First-principles data

| compound | space group | system | experimental value | functional | result |
|---|---|---|---|---|---|
| MgCdSn2P4 | I-4 | - | - | r2SCAN | largest principal value of the r2SCAN BTE lattice thermal conductivity tensor at 300 K 15.57 W/(m K) |
| ordered MgSe₀.₅S₀.₅ | No. 166 | temperature: 300 | - | r2SCAN | largest principal value of the r2SCAN BTE lattice thermal conductivity tensor at 300 K 5.51 W/(m K); r2SCAN-BTE orientationally averaged lattice thermal conductivity at 300 K in the isotopically pure limit 5.63 W/(m K); four-phonon contribution to the total scattering rate of heat-carrying phonons at 300 K (BTE, r2SCAN) 12.0 %; r2SCAN BTE mean free path Λ50 at 50% thermal conductivity accumulation at 300 K 15.7 nm; lattice thermal conductivity along the a axis at 300 K from the Boltzmann transport equation with r2SCAN 5.51 W/(m K); phonon thermal conductivity along b at 300 K from r²SCAN Boltzmann transport calculations 5.51 W/(m K) |
| Na₃SbO₄ | No. 13 | - | - | r2SCAN | largest principal value of the r2SCAN BTE lattice thermal conductivity tensor at 300 K 4.08 W/(m K) |
| GaMg₂AsN₄ | No. 31 | - | - | r2SCAN | largest principal value of the r2SCAN BTE lattice thermal conductivity tensor at 300 K 66.56 W/(m K) |
| rutile SnO2 | P42/mnm | - | - | r2SCAN | largest principal value of the r2SCAN BTE lattice thermal conductivity tensor at 300 K 59.83 W/(m K) |
| Ba₃B₂S₆ | No. 15 | - | - | r2SCAN | largest principal value of the r2SCAN BTE lattice thermal conductivity tensor at 300 K 1.59 W/(m K) |
| LaOBr | P4/nmm | temperature: 300 | - | r2SCAN+rVV10 | largest principal value of the r2SCAN BTE lattice thermal conductivity tensor at 300 K 7.45 W/(m K); r2SCAN-BTE orientationally averaged lattice thermal conductivity at 300 K in the isotopically pure limit 5.75 W/(m K); four-phonon contribution to the total scattering rate of heat-carrying phonons at 300 K (BTE, r2SCAN) 9.2 %; r2SCAN BTE mean free path Λ50 at 50% thermal conductivity accumulation at 300 K 19.5 nm; lattice thermal conductivity along the a axis at 300 K from the Boltzmann transport equation with r2SCAN 7.45 W/(m K); phonon thermal conductivity along b at 300 K from r²SCAN Boltzmann transport calculations 7.45 W/(m K) |
| Si₂TeS₂ | No. 9 | - | - | r2SCAN+rVV10 | largest principal value of the r2SCAN BTE lattice thermal conductivity tensor at 300 K 1.22 W/(m K) |
| Na2PtC2 | P-3m1 | - | - | r2SCAN+rVV10 | largest principal value of the r2SCAN BTE lattice thermal conductivity tensor at 300 K 22.79 W/(m K) |
| pyroxene-type GaBiO₃ | - | - | - | r2SCAN | largest principal value of the r2SCAN BTE lattice thermal conductivity tensor at 300 K 4.01 W/(m K) |
| VAlO₄ | No. 2 | - | - | r2SCAN | largest principal value of the r2SCAN BTE lattice thermal conductivity tensor at 300 K 9.22 W/(m K) |
| Al₃AsSe₃ | No. 8 | temperature: 300, grain: 1 | - | r2SCAN | largest principal value of the r2SCAN BTE lattice thermal conductivity tensor at 300 K 17.04 W/(m K); r2SCAN-BTE orientationally averaged lattice thermal conductivity at 300 K in the isotopically pure limit 12.02 W/(m K); four-phonon contribution to the total scattering rate of heat-carrying phonons at 300 K (BTE, r2SCAN) 13.1 %; r2SCAN BTE mean free path Λ50 at 50% thermal conductivity accumulation at 300 K 73.0 nm; lattice thermal conductivity along the a axis at 300 K from the Boltzmann transport equation with r2SCAN 9.22 W/(m K); phonon thermal conductivity along b at 300 K from r²SCAN Boltzmann transport calculations 17.04 W/(m K) |
| SnLaBO₅ | No. 144 | - | - | r2SCAN | largest principal value of the r2SCAN BTE lattice thermal conductivity tensor at 300 K 2.46 W/(m K) |
| ZnTe | F-43m | temperature: 300, grain: 20 | thermal conductivity = 0.18 W/(cm K) (300 K, lattice part) | r2SCAN | largest principal value of the r2SCAN BTE lattice thermal conductivity tensor at 300 K 19.11 W/(m K); r2SCAN-BTE orientationally averaged lattice thermal conductivity at 300 K in the isotopically pure limit 19.93 W/(m K); four-phonon contribution to the total scattering rate of heat-carrying phonons at 300 K (BTE, r2SCAN) 23.4 %; r2SCAN BTE mean free path Λ50 at 50% thermal conductivity accumulation at 300 K 454.6 nm; lattice thermal conductivity along the a axis at 300 K from the Boltzmann transport equation with r2SCAN 19.11 W/(m K); phonon thermal conductivity along b at 300 K from r²SCAN Boltzmann transport calculations 19.11 W/(m K) |
| PdSm₄O₇ | No. 2 | - | - | r2SCAN | largest principal value of the r2SCAN BTE lattice thermal conductivity tensor at 300 K 4.46 W/(m K) |
| ScAlCO | R-3m | - | - | r2SCAN | largest principal value of the r2SCAN BTE lattice thermal conductivity tensor at 300 K 17.59 W/(m K) |